r2SCAN+rVV10 gives Cu3PdSbSe5 (space group P-1) a density of 6.47 g/cm³, an energy above competing phases of 41 meV/atom, a cohesive energy of 3.54 eV/atom and a states at Fermi level of 0.33 per eV per atom.